First-principles data

Formula & Space group & System & Functional & Donor level (0/+1) above E_v [eV] & Donor level (0/+1) below E_c [eV] & Acceptor level (−1/0) above E_v [eV] & Acceptor level (−1/0) below E_c [eV] \\
\hline
Ba13Sn8Si6As22 & No. 121 & As-on-Si antisite, crystallographic site 4d, (x, y, z) = (0, 0.5, 0.25) & r²SCAN+rVV10 with HSE06 band edges & 0.90 & 0.28 & 1.01 & 0.17 \\